When CaGeP2O8 [C2/m] is calculated with r²SCAN, the enthalpy of formation is -2.52 eV/atom.
We ran r²SCAN on ordered ScPd2Ga0.5Al0.5 [P4/mmm] and found that its λ at the reflectance dip is 530 nm and its reflectance at the dip minimum is 28 %.
We ran r²SCAN on FrInO2 [I-42d] and found that its E(VB) − E(VB−1) is 0.04 eV.
We ran r²SCAN on Zn2PtNi5 [Cmmm] and found that its Ni-site μ_spin magnitude (incl. SOC) is 0.60 Bohr magnetons and its net spin magnetic moment including spin–orbit interaction is 2.84 μB per formula unit.
When CoAsP [P21/c] is calculated with r²SCAN, the enthalpy of formation is -0.41 eV/atom.
When Al2IrLa8 [C2/m] is calculated with r²SCAN, the enthalpy of formation is -0.35 eV/atom.
When Cu2NbHfSi4 [P4mm] is calculated with r²SCAN, the unscreened free-carrier plasma energy ħω_p is 3.11 eV, the minimum principal-axis bare plasma energy ħω_p,min is 1.68 eV, the energy of the lowest-lying plasmon is 19.52 eV, the solar absorptance of an opaque sample is 45 %, the fraction of daylight transmitted by a 10-nm-thick film is 19 % and the spectral width of the hyperbolic regime is 0.04 eV.
When LiH [Fm-3m] is calculated with r²SCAN, the enthalpy of formation is -0.47 eV/atom. When LiH (Fm-3m) is measured, the formation enthalpy is -21.61 kcal/mol (rock-salt, 298 K).
We ran r²SCAN on BeCaCl4 [I41/amd] and found that its ab-plane hole mass is 2.5 m_0 and its hole effective mass along c is 4.4 m_0.
We ran r²SCAN on GaIr2Sr2Si [P4mm] and found that its K0 is 47 GPa.
We ran r²SCAN on ordered Sr3In0.5Ga0.5 [I4/mmm] and found that its magnetic moment at the Ga site is -0.06 Bohr magnetons.
When Ca2Pt2Ga3Sn [Cm] is calculated with r²SCAN, the mean atomic volume is 19.9 Å³/atom.